First-principles data

According to GGA-PBE, MoO$_6$Re (space group P4mm, No. 99) (remark: doubtful: it includes the strain energy of another functional's geometry) has a ΔE$_f$ of -1.78 eV/atom. At the r²SCAN level, B$_3$N$_4$Sc (space group P3m1, No. 156) (remark: doubtful: it includes the strain energy of another functional's geometry) shows a ΔE$_f$ of -0.84 eV/atom. At the PBE+D3(BJ) level, La2Se3 (space group R-3m) shows a ΔE$_f$ of -1.89 eV/atom. Experimentally, La2Se3 (I-43d) has a formation enthalpy of -223 kcal/mol, or -1.93 eV/atom (298 K). At the GGA-PBE level, AsTi (space group P6$_3$/mmc, No. 194) shows a ΔE$_f$ of -0.93 eV/atom. According to GGA-PBE, Ga$_2$LuNi$_3$ (space group P$\bar{6}$2m, No. 189) has a ΔE$_f$ of -0.56 eV/atom. According to GGA-PBE, O$_6$Pb$_2$SnTi (space group P4/mmm, No. 123) (remark: doubtful: it includes the strain energy of another functional's geometry) has a ΔE$_f$ of -1.77 eV/atom. At the LDA level, Ba$_2$O$_6$ScTa (space group Pmm2, No. 25) (remark: doubtful: it includes the strain energy of another functional's geometry) shows a ΔE$_f$ of -3.51 eV/atom. According to GGA-PBE, Ba$_4$InNbO$_8$ (space group C2/m, No. 12) has a ΔE$_f$ of -2.59 eV/atom. According to revTPSS, ordered Sc$_{0.5}$Ga$_{0.5}$N (space group Cm, No. 8) (remark: doubtful: it includes the strain energy of another functional's geometry) has a ΔE$_f$ of -1.00 eV/atom. At the GGA-PBE level, FeHfO$_6$Sr$_2$ (space group Fm$\bar{3}$m, No. 225) (spin-polarized, FM) shows a ΔE$_f$ of -2.64 eV/atom. At the SevenNet-l3i5 (machine-learned potential) level, Al2YLuO6 (space group P3m1) shows a ΔE$_f$ of -3.05 eV/atom. At the GGA-PBE level, BiMg$_2$N$_4$V (space group I$\bar{4}$m2, No. 119) shows a ΔE$_f$ of -0.34 eV/atom. According to GGA-PBE, ZrHfN2 (space group P-6m2) has a ΔE$_f$ of -1.70 eV/atom. According to r²SCAN, anatase IrO$_2$ (space group I4$_1$/amd, No. 141) has a ΔE$_f$ of -0.63 eV/atom. When IrO2 (P42/mnm) is measured, the formation enthalpy is -241.5 kJ/mol (298 K). According to GGA-PBEsol, Mo4Ag (space group I4/mmm) has a ΔE$_f$ of 0.33 eV/atom. According to RPBE, NbSe$_5$Ta (space group Pmn2$_1$, No. 31) (remark: doubtful: it includes the strain energy of another functional's geometry) has a ΔE$_f$ of -0.49 eV/atom. According to MACE-MPA-0+D3(BJ) (machine-learned potential), AlBiO$_3$ (space group P4mm, No. 99) has a ΔE$_f$ of -2.34 eV/atom. At the MACE-MPA-0+D3(BJ) (machine-learned potential) level, C$_3$Si$_2$Sn (space group P3m1, No. 156) shows a ΔE$_f$ of 0.14 eV/atom. According to PBE+D3, orthorhombic tridymite (SiO2) (space group C2221) has a ΔE$_f$ of -2.75 eV/atom. Measurements on SiO2 (alpha quartz, P3121) find a formation enthalpy of -910.94 kJ/mol. According to GGA-PBE, Mn$_8$Pb$_4$Y$_3$ (space group P6$_3$mc, No. 186) has a ΔE$_f$ of 0.08 eV/atom. According to GGA-PBEsol, ordered Sc$_{0.4}$Al$_{0.2}$Ga$_{0.4}$N (space group R3m, No. 160) has a ΔE$_f$ of -1.13 eV/atom. According to PBEsol+D3(BJ), ordered Na$_{0.5}$Li$_{0.5}$S (space group P$\bar{6}$m2, No. 187) has a ΔE$_f$ of -1.01 eV/atom. At the LDA level, a sheet of GeSb2Te4 (remark: doubtful: it includes the strain energy of another functional's geometry) shows a ΔE$_f$ of -0.03 eV/atom. According to GGA-PBE, MoSeTe (space group P$\bar{6}$m2, No. 187) (remark: doubtful: it includes the strain energy of another functional's geometry) has a ΔE$_f$ of -0.37 eV/atom.